DFT results

NaLa(SeO4)2 [P-1] / r2SCAN meta-GGA / electrons per atom (filled shells, La 5d): 1.0 / band centre from the valence band top (filled shells, La 5d): -3.09 eV / electrons per atom (filled shells, La 4f): 0.2 / band centre from the valence band top (filled shells, La 4f): -1.91 eV / electrons per atom (filled shells, Se 4p): 1.4 / band centre from the valence band top (filled shells, Se 4p): -5.18 eV
LiDySn [P63mc] / r2SCAN meta-GGA / electrons per atom (filled shells, Dy 5d): 2.0 / band centre from the Fermi level (filled shells, Dy 5d): -1.84 eV / electrons per atom (filled shells, Sn 5s): 1.4 / band centre from the Fermi level (filled shells, Sn 5s): -7.26 eV / electrons per atom (filled shells, Sn 5p): 3.5 / band centre from the Fermi level (filled shells, Sn 5p): -1.81 eV
NbO2F [P212121] / r2SCAN meta-GGA / electrons per atom (filled shells, Nb 4d): 2.4 / band centre from the valence band top (filled shells, Nb 4d): -3.40 eV / electrons per atom (filled shells, O 2p): 4.7 / band centre from the valence band top (filled shells, O 2p): -1.93 eV / electrons per atom (filled shells, F 2p): 5.6 / band centre from the valence band top (filled shells, F 2p): -3.20 eV
Nb4AuC2As [P-6m2] / r2SCAN meta-GGA / electrons per atom (filled shells, As 4s): 1.5 / band centre from the Fermi level (filled shells, As 4s): -11.89 eV / electrons per atom (filled shells, As 4p): 3.6 / band centre from the Fermi level (filled shells, As 4p): -3.98 eV
Cs2NaAcCl6 [P2_1/c] / r2SCAN+rVV10 / electrons per atom (filled shells, Cs 5p): 6.0 / band centre from the valence band top (filled shells, Cs 5p): -5.71 eV / electrons per atom (filled shells, Ac 6d): 1.6 / electrons per atom (filled shells, Ac 5f): 0.5 / band centre from the valence band top (filled shells, Ac 5f): -0.72 eV / electrons per atom (filled shells, Cl 3p): 5.6
TbWO4Br [P-1] / r2SCAN meta-GGA / electrons per atom (filled shells, Br 4p): 5.5 / band centre from the valence band top (filled shells, Br 4p): -1.30 eV
Pd6In2B [P4/mmm] / r2SCAN meta-GGA / electrons per atom (filled shells, Pd 4d): 9.3 / band centre from the Fermi level (filled shells, Pd 4d): -3.41 eV / electrons per atom (filled shells, In 5s): 1.1 / band centre from the Fermi level (filled shells, In 5s): -6.27 eV / electrons per atom (filled shells, In 5p): 1.9 / band centre from the Fermi level (filled shells, In 5p): -3.89 eV
Ba4Hg3In [I4/mmm] / r2SCAN meta-GGA / electrons per atom (filled shells, Ba 5p): 6.0 / band centre from the Fermi level (filled shells, Ba 5p): -14.25 eV / electrons per atom (filled shells, Hg 5d): 10 / band centre from the Fermi level (filled shells, Hg 5d): -7.48 eV / electrons per atom (filled shells, In 5s): 1.7 / band centre from the Fermi level (filled shells, In 5s): -4.92 eV